Computed values

Within transition-state theory with Eckart tunneling on ωB97M-V//ωB97X-D3(BJ), the gas-phase reaction MoOCl4 + SiCl(OSiH3)3 → Mo(OSi(OSiH3)3)Cl5 (second reactant: a molecular model of a chloride; surface modeled: silica) (remark: not checked against measurements) is found to have a log10 of the rate constant in cm³ molecule⁻¹ s⁻¹ (100 °C, high-pressure limit) of -35.1, a log10 of the rate constant in cm³ molecule⁻¹ s⁻¹ (200 °C, high-pressure limit) of -31.3, a log10 of the rate constant in cm³ molecule⁻¹ s⁻¹ (300 °C, high-pressure limit) of -28.8 and a log10 of the rate constant in cm³ molecule⁻¹ s⁻¹ (400 °C, high-pressure limit) of -27.0.
Within ωB97M-V//ωB97X-D3(BJ), the gas-phase dissociative electron attachment e⁻ + n-C3F7 → C2F4⁻ + CF3 (parent molecule: heptafluoropropyl radical) (remark: not checked against measurements) is found to have a thermochemical threshold energy at 0 K of 1.82 eV.
Within rev-vdW-DF2, P_Sc in ScSi(010) (Sc termination, depth 4.8 Å) (axes c < a < b, P relaxes off the site) is found to have a height of P above the clean surface's top atoms of -3.82 Å, a displacement of P from the lattice site of 1.00 Å, a distance from P to the nearest Si of 2.19 Å, a Bader charge of P of -1.25 e and a largest displacement of a host atom of 0.45 Å.
Within rev-vdW-DF2, the band of the scissor of SiH2 bonded to C and Cl (one mode per cell) at the reacting site after the step SiH2Cl2(g) → SiH2Cl* + Cl* (at the two atoms of one dimer (bare Si and bare C)) on Si(001)-(2×1) surface terminated with hydrogen except at the reaction site (2.4 nm² cell) (remark: the product may have lower forms) is found to have a harmonic wavenumber of 914 cm-1.
2-atom Mo cluster on a free-standing MoS2 monolayer with 1/16 of the top-layer S atoms removed (lowest form found, unreacted with the surface) was studied in PBEsol (remark: the same calculation in r2SCAN+rVV10 missed its lab check; rests on an intact structure that is metastable against reacting with the surface; the flat form isn't level), where its energy per atom relative to the bulk metal equals 2.36 eV and its binding energy per atom against free atoms (positive if bound) equals 4.76 eV.
Within optB86b-vdW, a parallel bilayer of boron phosphide on WS2 in AbA Ab stacking (sites lettered from the bottom, anions in capitals, strained to a common lattice) (remark: not checked against measurements) is found to have an electrostatic potential step (vacuum above minus below) of 78.3 mV.
Within ωB97M-V/SMD//B3LYP-D4, the aqueous cleavage of the Sn-O bond of Sn(OH)3-OGa(OH)2(H2O) (a cluster model of an oxide of In, Ga, Zn or Sn, such as IGZO or ITO) by OH⁻ (3 further explicit waters, etchant at 1 mol/L, hydrolysis) (remark: this method missed its lab check; includes the metal's uptake of water; the metal may hold too few waters; forms with a further bridge, which can be much lower, were left out) is found to have an electronic energy of the reactant complex relative to the separated reactants of -204.3 kJ/mol, an electronic energy of the transition state relative to the separated reactants (Sn-O breaks) of -163.0 kJ/mol and an electronic energy of the product complex relative to the separated reactants of -190.4 kJ/mol.
Within ωB97X-D3(BJ), the gas-phase reaction MoOF4 + cyclo[CH2SiH2CH2SiH2] → MoO(CH2SiH2CH2SiH2F)F3 (second reactant: a molecular model of a carbosilane ring of two Si; surface modeled: a low-k organosilicate) is found to have a reaction entropy at 298 K and 1 bar of -149.7 J/(mol K) and a zero-point contribution to the reaction enthalpy of 7.4 kJ/mol.
Within ωB97M-V//ωB97X-D3(BJ), the gas-phase dissociative ionization e⁻ + (SiMe2O)3 → C6H17O3Si3⁺ (SMILES [CH2][Si]1(C)O[Si](C)(C)O[Si](C)(C)O1) (rearranged) + H + 2 e⁻ (parent molecule: hexamethylcyclotrisiloxane) (remark: not checked against measurements) is found to have a thermochemical threshold energy at 0 K of 10.38 eV.
adsorbed NO on Al/Sc-terminated Al3Sc(111) was studied in detailed balance with unit sticking on rev-vdW-DF2 (remark: this method missed its lab check on binding energies), where its log10 of the desorption rate constant in s⁻¹ (200 °C) equals -16.8, its log10 of the desorption rate constant in s⁻¹ (300 °C) equals -10.9 and its log10 of the desorption rate constant in s⁻¹ (400 °C) equals -6.8.
The reaction [C4H12NSi]H* + MoCl5 → [C4H12NSi]MoCl4* + HCl at a full inhibitor layer of bis(dimethylamino)dimethylsilane (bound by SiMe2(NMe2)2 + 2 H* → SiC4H13N* + C2H7N; 2.0 per nm²) on native oxide of tungsten, modeled as amorphous WO3 with 4.1 OH per nm² (1.46 nm² cell) was studied in HSE06-D3(BJ)//r2SCAN+rVV10 (remark: not checked against measurements; one patch of a glass that a learned potential made; other bonds change too; the reference layer relaxed to a lower form), where its transition-state energy (relative to the separated reactants) equals -0.42 eV and its activation barrier (from the adsorbed state) equals 0.40 eV.
the second intermediate in the aqueous cleavage of the Si-F bond of Si(OSiH3)3-F (a cluster model of fluorinated SiO2) by water (helped by NH3) (3 further explicit waters, etchant at 1 mol/L, associative path; at this point: adduct) was studied in ωB97M-V/SMD//B3LYP-D4, where its Si-F Wiberg bond order (bond to the leaving group) equals 0.43, its intrinsic atomic orbital charge on the central Si equals 1.89 e and its intrinsic atomic orbital charge on the leaving F equals -0.62 e.